Computed values

the Σ15 (5-12)[11-2] symmetric tilt grain boundary in fcc Cu by r2SCAN => nearest-neighbour Cu–Cu spacing (minimum) 2.24 Å